{"compound": "monoclinic ordered RuGe0.5Si0.5 (001)", "space_group": "P21, #4", "system": "14.5 Å thick", "method": "PBE", "work function Φ [eV]": 4.52}
{"compound": "orthorhombic AlIn2P2Sb", "space_group": "Imm2, #44", "method": "r²SCAN", "calculated electronic band gap [eV]": 0.76}
{"compound": "orthorhombic ordered In0.5Ga0.5Te", "space_group": "I222, #23", "method": "MACE-MPA-0 (machine-learned potential)", "maximum phonon frequency at Γ (simulation cell) [1/cm]": 195.1}
{"compound": "Pb6S3SeTe2", "space_group": "P2/m", "system": "(110) surface, 7.6 Å film", "method": "LDA", "ionization energy [eV]": 4.99}